Computed values

r²SCAN+D3(BJ) gives Y2Bi2AsCl in P3m1 (on the lattice of Y2Bi2PCl) a mean nearest-neighbour (NN) spacing of 2.946 Å and a ⟨dNN⟩ (As site, 6-fold coordination) of 2.844 Å.
GGA-PBE predicts that BiCuCe in F-43m, #216 (at the lattice parameters of CePdBi) has a mean nearest-neighbour (NN) spacing of 2.972 Å and a ⟨dNN⟩ (Cu site, 8-fold coordination) of 2.972 Å.